Formula, Space group, Functional, Bulk modulus [GPa]
monoclinic NbVAs4, Cm, PET-OMat-S (machine-learned potential), 109
rhombohedral AsPI6, R3, PET-OMAD-S+D3(BJ) (machine-learned potential), 22
BaAu2PbO4, C2/m, MACE-MPA-0 (machine-learned potential), 46
rhombohedral Li2NbBiO6, R-3, DFT (PBE), 119
monoclinic ScBS2O, Cc, MACE-MPA-0 (machine-learned potential), 93
monoclinic Co4NiCu, Cm, MACE-MPA-0 (machine-learned potential), 181
orthorhombic Si3GeSn2, Imm2, MACE-MPA-0 (machine-learned potential), 66
hexagonal Co5Cu, P-62m, EAM (force field), 178
tetragonal NaAgAu2F8, I422, DFT (PBEsol), 42
Ru2AlGe, P4/mmm, PET-OMAD-S (machine-learned potential), 210
cubic BiSb, Pm-3m, DFT (PBEsol), 65
monoclinic Ta2Nb4C3, C2/m, PET-OMAD-S (machine-learned potential), 201